With DFT-HSE06, we obtain for a (001) film of RuCaO$_{3}$ (thickness ~8 Å, S replacing the outermost O atoms) a max. atomic spin moment m$_{s}$ of 1.034 Bohr magnetons.